Computed values

HISS gives C_i near the a-HfO₂/a-In₃GaZn₂O₈ interface (0.9 Å into the amorphous In3GaZn2O8 from interface 2, bonded to 3 O at charge +4, bonded to 1 In + 2 O at charge +2) (remark: one site in one model; a metastable level in HSE06; the glass itself may hold the carrier; includes a wider rearrangement of the stack; not converged with the cell's size; the same calculation in HSE06 missed its lab check) a transition level above valence band of amorphous In3GaZn2O8 (+3/+2) of 2.39 eV.